Calculated properties

gaseous BiBr3 in the saturated vapor over solid BiBr3, layered structure, space group C2/m, 2 formula units per primitive cell | r²SCAN-D4//rev-vdW-DF2 (remark: the same calculation in rev-vdW-DF2 missed its lab check on differences between like compounds; melting and decomposition are ignored) | mol. frac. at temp. where VP is 1 Torr 1